At the DFT-LDA level, the 8-formula-unit BaTiO3 perovskite supercell with 6 La substituted for Ba and 6 Al for Ti (one quasi-random cell, stress-free, space group Ama2, pseudocubic axes a ≤ b ≤ c) (remark: the same calculation in PBEsol on the r2SCAN+rVV10 structure missed its lab check) shows an optical dielectric constant ε_opt (E ∥ a) of 5.14, a b-axis optical permittivity of 5.10 and a high-frequency relative permittivity parallel to the c axis of 5.10.
According to PBEsol on r²SCAN+rVV10 geometries, a perovskite-type CaTiO3/CaZrO3 superlattice with (111) interfaces (period of 2 and 2 cation planes, no applied stress, Pc, pseudocubic lattice vectors with a ≤ b ≤ c) (remark: this method missed its lab check) has an optical dielectric constant ε_opt (E ∥ a) of 5.36, a b-axis optical permittivity of 5.41 and a high-frequency relative permittivity parallel to the c axis of 5.41.
According to PBEsol on r²SCAN+rVV10 geometries, perovskite BaTiO3 with 2 Sr for Ba and 2 Zr for Ti in 8 formula units (one quasi-random cell, stress-free, space group Cm, pseudocubic axes a ≤ b ≤ c) (remark: this method missed its lab check) has an optical dielectric constant ε_opt (E ∥ a) of 5.57, a b-axis optical permittivity of 5.57 and a high-frequency relative permittivity parallel to the c axis of 5.27.
At the GGA-PBEsol level, rutile TiO2 with 1 La for Ti and 1 interstitial Li in 16 formula units (lowest arrangement found, stress-free, space group P1, the ideal rutile cell's axes a ≤ b) (remark: the same calculation in PBEsol on the r2SCAN+rVV10 structure missed its lab check; the rutile cell is partly reconstructed; the rutile cell can't hold a distortion that may lower it) shows an optical dielectric constant ε_opt (E ∥ a) of 6.46, a b-axis optical permittivity of 6.52 and a high-frequency relative permittivity parallel to the c axis of 7.82.
According to PBEsol on r²SCAN+rVV10 geometries, NaCl-type MgO supercell (16 f.u.) with 1 Li substituting for Mg and 1 F substituting for O (most stable configuration found, fully relaxed, I4mm symmetry, pseudocubic a ≤ b ≤ c) (remark: this method missed its lab check) has an optical dielectric constant ε_opt (E ∥ a) of 3.09, a b-axis optical permittivity of 3.09 and a high-frequency relative permittivity parallel to the c axis of 3.09.
At the DFT-LDA level, perovskite CaTiO3 with 1 Cd for Ca in 8 formula units (stress-free, space group Pm, pseudocubic axes a ≤ b ≤ c) (remark: the same calculation in PBEsol on the r2SCAN+rVV10 structure missed its lab check) shows an optical dielectric constant ε_opt (E ∥ a) of 6.38, a b-axis optical permittivity of 6.41 and a high-frequency relative permittivity parallel to the c axis of 6.28.
At the PBEsol on r²SCAN+rVV10 geometries level, perovskite SrTiO3 with 4 Ca for Sr and 4 Hf for Ti in 8 formula units (one quasi-random cell, stress-free, space group P1, pseudocubic axes a ≤ b ≤ c) (remark: this method missed its lab check) shows an optical dielectric constant ε_opt (E ∥ a) of 5.18, a b-axis optical permittivity of 5.11 and a high-frequency relative permittivity parallel to the c axis of 5.11.
According to PBEsol on r²SCAN+rVV10 geometries, a TiO2/HfO2 superlattice (rutile phase, (101) stacking) (1/3 cation-layer stacking, stress-free Pc structure, axes of the ideal rutile cell) (remark: this method missed its lab check) has an optical dielectric constant ε_opt (E ∥ a) of 4.97, a b-axis optical permittivity of 5.07 and a high-frequency relative permittivity parallel to the c axis of 5.68.
At the DFT-LDA level, In/W co-substituted rutile TiO2 (2 In and 1 W per 16 f.u., each replacing one Ti) (lowest in energy of the arrangements tried, relaxed to σ_ij = 0, P1 space group, indexed on the ideal rutile cell with a ≤ b) (remark: the same calculation in PBEsol on the r2SCAN+rVV10 structure missed its lab check; the rutile cell can't hold a distortion that may lower it) shows an optical dielectric constant ε_opt (E ∥ a) of 6.79, a b-axis optical permittivity of 6.81 and a high-frequency relative permittivity parallel to the c axis of 7.86.
At the DFT-LDA level, perovskite BaZrO3 with 1 substitutional Zr_Ba and 1 V_Ba in 8 formula units (lowest-energy configuration found, zero stress, Pmm2, pseudocubic axes a ≤ b ≤ c) (remark: the same calculation in PBEsol on the r2SCAN+rVV10 structure missed its lab check) shows an optical dielectric constant ε_opt (E ∥ a) of 5.02, a b-axis optical permittivity of 4.94 and a high-frequency relative permittivity parallel to the c axis of 4.73.
At the GGA-PBEsol level, Zr-site co-substituted SrZrO3 perovskite (1 Mg + 2 Nb, 8-f.u. cell) (most stable configuration found, fully relaxed, P-1 symmetry, pseudocubic a ≤ b ≤ c) (remark: the same calculation in PBEsol on the r2SCAN+rVV10 structure missed its lab check) shows an optical dielectric constant ε_opt (E ∥ a) of 4.75, a b-axis optical permittivity of 4.72 and a high-frequency relative permittivity parallel to the c axis of 4.74.